crystal; symmetry; case; functional; work function [eV]
PtFe₃; -; thin (111)-oriented layer, about 8 Å thick, with Ni for the outermost Pt; r²SCAN; 4.84
Ni2MnGa; -; (100) film, about 8 Å thick ({110} on the underlying tetragonal axes); r²SCAN; 4.47
ZrMo₂S₆; Cm, monoclinic; ultrathin sheet, 2 layers; SCAN; 6.18
MgSc₂Ga₂ (1 0 0) surface; P4/mbm, tetragonal; 3.6 Å film; GGA-PBEsol; 3.49